DFT results

r2SCAN predicts that the (111) L21 Rh2CuSn surface (terminated by a half layer of Cu over Rh) has a surface energy per unit area of 1.97 J m⁻². r2SCAN+rVV10 predicts that the (101) surface of C10H8Cl2N2OPb in C2 (ending in H over H and HCl) has a surface energy per unit area of 0.17 J m⁻². r2SCAN gives the (100) enargite-type copper selenophosphate surface (terminated by a half layer of Cu2Se2 over CuPSe2) a surface energy per unit area of 0.37 J m⁻². r2SCAN+rVV10 predicts that the (010) Ba2BiAlS5 surface in Cmc21 (terminated by S over S) has a surface energy per unit area of 0.70 J m⁻². r2SCAN predicts that the (103) surface of LaFe2Si2 in I4/mmm (ending in Fe over Si) has a surface energy per unit area of 1.28 J m⁻². r2SCAN gives the (100) surface of La2ZrS5 in Pnma (ending in ZrS over 2 S) a surface energy per unit area of 0.94 J m⁻². r2SCAN gives the (041) Ho2ReB6 surface in Pbam (terminated by B over 2 B) a surface energy per unit area of 2.43 J m⁻². r2SCAN predicts that the (001) lanthanum pentaphosphide surface in P21/m (terminated by La over P) has a surface energy per unit area of 0.58 J m⁻².